First-principles data

C40 chromium disilicide (space group P6<sub>2</sub>22), arsenic-on-silicon substitution (As<sub>Si</sub>) | r2SCAN with HSE06 band edges | zero phonon line (hole capture at charge 0) 1.03 eV | relaxation energy (hole capture at charge 0) 0.14 eV | mean phonon energy (hole capture at charge 0) 45 meV | lower bound on the Huang Rhys factor (hole capture at charge 0) 3.1 | classical barrier to nonradiative capture (hole capture at charge 0) 1.39 eV | emission peak if radiative (hole capture at charge 0) 0.89 eV
CuAu-I ordered In<sub>0.5</sub>Ga<sub>0.5</sub>As (space group P-4m2), oxygen-on-arsenic substitution (O<sub>As</sub>) | r2SCAN+rVV10 with HSE06 band edges | zero phonon line (hole capture at charge -1) 0.40 eV | relaxation energy (hole capture at charge -1) 0.33 eV | mean phonon energy (hole capture at charge -1) 18 meV | lower bound on the Huang Rhys factor (hole capture at charge -1) 18.2 | classical barrier to nonradiative capture (hole capture at charge -1) 0.00 eV